First-principles data

## Na4Pd2O [I4/mmm, No. 139]
r2SCAN results
rigidity modulus: 26 GPa
Young's modulus (Y): 67 GPa

## indium(II) sulfide [P63/mmc, No. 194]
r2SCAN+rVV10 with independent particles and HSE06's gap results
variation of the optical absorption onset with polarisation: 1.41 eV
high-frequency dielectric constant ε_∞ in the independent-particle approximation: 6.63
maximum theoretical power conversion efficiency (PCE) of a solar absorber layer 500 nm thick: 25.1 %
abs. coeff. (589 nm): 2.11 per μm

## InSnF6 [R-3, No. 148]
PBEsol results
net spin moment: 0.00 μB/atom

## HgAs2 [Pna21, No. 33], temperature: 300
Boltzmann equation in r2SCAN results
BTE-calculated mean phonon thermal conductivity κ_ph at 300 K using the r²SCAN functional: 0.81 W/m-K
lattice thermal conductivity along the least conductive direction at 300 K (BTE, r2SCAN): 0.58 W/m-K
ratio of largest to smallest principal lattice thermal conductivity at 300 K from the phonon Boltzmann equation at the r²SCAN level: 1.72
mean phonon Γ/ω at 300 K (r2SCAN BTE): 3.44 %
Wigner coherence term as a fraction of the total lattice thermal conductivity at 300 K (r2SCAN, Boltzmann transport): 8.44 %

## ordered Ta0.5Nb0.5Re [Fm-3m, No. 225]
r2SCAN results
volume: 16.2 A^3/atom

## Ti3BeB5 [Imma, No. 74]
r2SCAN results
rigidity modulus: 229 GPa
Young's modulus (Y): 514 GPa

## ordered CsRb1.5K0.5TaO4 [P1, No. 1], (101) face
r2SCAN results
specific surface energy: 0.29 J/m²

## Ga3GeTe2 [R3m, No. 160], spin-orbit: if heavy
Eliashberg theory (on r2SCAN's linear response, with PBEsol's spin-orbit correction) results
r2SCAN superconducting coherence length in the clean limit, including any spin-orbit correction: 566 nm
λ⟨ω²⟩ (r2SCAN, with any SOC correction): 140 meV²

## Cs6RbNaPb8 [Pa-3]
HSE06 results
theoretical smallest valence-to-conduction band separation at the same k-point: 1.31 eV
theoretical band gap in the presence of spin-orbit coupling: 1.04 eV

## Hf2C [R-3m, No. 166]
r2SCAN+D4 results
rigidity modulus: 58 GPa
Young's modulus (Y): 154 GPa

## TlSe-type thallium indium sulfide [I4/mcm, No. 140]
r2SCAN+rVV10 results
net spin moment: 0.00 μB/atom

## Li2BeSnTe4 [Pc, No. 7], (110) face
r2SCAN+rVV10 results
specific surface energy: 0.34 J/m²

## ordered Cs1.5K0.5ReN3 [Cmc21, No. 36]
r2SCAN results
rigidity modulus: 14 GPa
Young's modulus (Y): 36 GPa

## MgMnGe [P4/nmm], (001) surface
r2SCAN results
vacuum work function: 3.46 eV

## gallium monoselenide [Pnnm, No. 58], bands: hse06, direction: fastest, kelvin: 300, field: 100, length: 50
ensemble Monte Carlo (on r2SCAN's valleys corrected by HSE06) results
remark: with couplings borrowed from higher states
electron drift mobility in the field direction from Monte Carlo simulation: 190 cm²/Vs

## FeNiSb6 [Pn-3, No. 201]
r2SCAN results
incompressibility: 89 GPa

## zinc tin diphosphide [P-4m2, No. 115]
r2SCAN results
volumetric mass density: 4.52 g/cm3
signed distance to the hull of all other phases (positive above): -24 meV per atom
E_coh: 3.15 eV/atom
measured: ZnSnP2 (chalcopyrite, I-42d): density 4.53 g/cm³ (from lattice constants)

## W2ReC3 [R32, No. 155], (11-23) face
r2SCAN results
specific surface energy: 3.82 J/m²

## ordered Mg0.5Zn0.5F2 [Cmmm, No. 65], temperature: 300
Boltzmann equation in PET-MAD, on a structure that the potential relaxed and DFT didn't results
directionally averaged lattice contribution to the thermal conductivity at 300 K (MLFF + BTE): 10.20 W/m-K
highest principal lattice thermal conductivity at 300 K from the Peierls–Boltzmann equation with a machine-learned force field: 13.92 W/m-K
phonon thermal conductivity κ_ph in the direction where it is lowest, from the Boltzmann equation with an ML potential at 300 K: 8.30 W/m-K
κ_ph anisotropy ratio (max/min, 300 K, MLFF + BTE): 1.68
isotopically pure mean κ_L at 300 K (MLIP, BTE): 10.33 W/m-K
avg. phonon linewidth/frequency (300 K, BTE, ML potential): 2.30 %

## phosphoric anhydride [C2/c, No. 15], (10-2) face
r2SCAN results
specific surface energy: 0.60 J/m²

## Fe2ZnGa4Ge [Pnnm, No. 58], temperature: 600, bands: hse06, carriers: holes, doping: 19
strained cells' stresses (r2SCAN) results
longitudinal (P-wave) modulus fed into AMSET: 213 GPa

## Sr2AuO3 [C2/m], gap: HSE06, wavelength: 589, thickness: 500
r2SCAN with spin-orbit coupling, by independent particles and with the shift to HSE06's gap results
variation of the optical absorption onset with polarisation (SOC included): 0.95 eV
linear absorption coefficient at a wavelength of 589 nm including spin-orbit effects: 0 per μm
solar cell efficiency limit η_max at 500 nm absorber thickness including spin-orbit interaction: 14.8 %
electronic part of the relative permittivity at the IPA level with spin-orbit effects: 5.74

## KTlGa2Te3 [C2/m, No. 12]
r2SCAN results
r2SCAN high-frequency relative permittivity: 8.06

## CdTe3 [Im-3m, No. 229]
r2SCAN+rVV10 results
volume: 29.7 A^3/atom